Calculated properties

1. Li2O(111)/SrBi2Ta2O9(110): r2SCAN+rVV10 with HSE06 band edges valence band offset ΔE_v (positive if lower in SrBi2Ta2O9) 0.86 eV, conduction band offset ΔE_c (positive if lower in SrBi2Ta2O9) 3.79 eV